Computed values

At the HSE06 level, Rb2MnSnS4 in I-42m shows a lattice constant a of 8.122 Å, a lattice constant c of 6.693 Å, a density of 3.557 g/cm³ and a mean distance to the nearest neighbour of 2.655 Å. According to r2SCAN, CuHfSc₂ in P4/mmm, No. 123 (-0.5% strain applied along the [001] axis) has a lattice constant a of 3.170 Å, a lattice constant c of 7.982 Å, a density of 6.873 g/cm³, a mean distance to the nearest neighbour of 2.902 Å, a shortest distance from Sc to its first shell of neighbours of 2.813 Å and a longest distance from Sc to its first shell of neighbours of 3.400 Å. At the r2SCAN level, AlCo₂Ni in P4/mmm, No. 123 shows a lattice constant a of 3.428 Å, a lattice constant c of 3.830 Å, a density of 7.507 g/cm³, a mean distance to the nearest neighbour of 2.424 Å, a shortest distance from Al to its first shell of neighbours of 2.424 Å and a longest distance from Al to its first shell of neighbours of 2.570 Å. At the r2SCAN level, Al₅As₅GaP in P3m1, No. 156 ((0001) biaxial strain, ε = +2.4%) shows a lattice constant a of 4.075 Å, a lattice constant c of 19.46 Å, a density of 3.619 g/cm³, a mean distance to the nearest neighbour of 2.456 Å, a shortest distance from P to its first shell of neighbours of 2.387 Å and a longest distance from P to its first shell of neighbours of 2.458 Å.